Simulation summary

Within r²SCAN+U, cupric chromate (Imma, no. 74) is found to have a bulk modulus K of 60 GPa.
CsHf2GeTe2 (P63/mmc) was studied in r²SCAN+rVV10, where its bulk modulus K equals 57 GPa.
Within r²SCAN+rVV10, Be4CdTe5 (I-4, no. 82) is found to have a bulk modulus K of 56 GPa.
Within r²SCAN+rVV10, BaLaPdPt (Pmmn, no. 59) is found to have a bulk modulus K of 44 GPa.
Within DFT (r2SCAN), FeGe4Ni3 (Pm, no. 6) is found to have a bulk modulus K of 132 GPa.
Within r²SCAN+rVV10, AgSbTe2 (P4/mmm) is found to have a bulk modulus K of 60 GPa. Experimentally, AgSbTe2 (Fm-3m) has a bulk modulus of 45 GPa.
Within DFT (PBEsol), YbSn (P4/mmm) is found to have a bulk modulus K of 53 GPa.
Within DFT (r2SCAN), CaLa3Hf2Ru2O12 (P1) is found to have a bulk modulus K of 181 GPa.
LiRe2Al (F-43m) was studied in DFT (r2SCAN), where its bulk modulus K equals 218 GPa.
Within DFT (r2SCAN), MoSiTc2 (Fm-3m, no. 225) is found to have a bulk modulus K of 290 GPa.
CsCu6O8 (Pmmm, no. 47) was studied in DFT (r2SCAN), where its bulk modulus K equals 62 GPa.
CoMn3MoN5 (Cmc21) was studied in DFT (r2SCAN), where its bulk modulus K equals 214 GPa.
Ba2CsLi2Pt2 (I4/mmm, no. 139) was studied in r²SCAN+rVV10, where its bulk modulus K equals 12 GPa.
Within DFT (r2SCAN), C2PbSnZr3 (P2/m, no. 10) is found to have a bulk modulus K of 121 GPa.
BNiO3 (R-3, no. 148) was studied in r²SCAN+U, where its bulk modulus K equals 174 GPa.
Within r²SCAN+rVV10, Al12Sb6Se10Sr (I-43m, no. 217) is found to have a bulk modulus K of 47 GPa.